formula & space group & system & method & remark & κ_lat at room temperature with boundary scattering (L = 20 nm) [W/m·K] & κ_lat at room temperature with boundary scattering (L = 100 nm) [W/m·K] & κ_lat at room temperature with boundary scattering (L = 1000 nm) [W/m·K] \\
\hline
ZnInGaO4 & R3m & beryllium-for-zinc substitution (Be_Zn), ordered model, q = 0, defect density 1e20 cm⁻³, orientational average & r²SCAN + T-matrix and Boltzmann transport & this method missed its lab check; the real, disordered material conducts heat much less well & 5.18 & 9.09 & 15.6 \\